Calculated properties

cubic GaAs(110) covered by scheelite-type SrZnF4(001), lattice match 2 was studied in r2SCAN+rVV10, where its work of separation (WoS) equals 0.742 J/m2, its shortest nearest-neighbor distance across the interface equals 1.94 Å and its interface dipole potential step ΔV equals -0.367 eV.

cubic BaSnO3(110) covered by rhombohedral BaTiF6(01-12) was studied in r2SCAN+rVV10, where its work of separation (WoS) equals 1.57 J/m2, its shortest nearest-neighbor distance across the interface equals 1.73 Å and its interface dipole potential step ΔV equals -0.759 eV.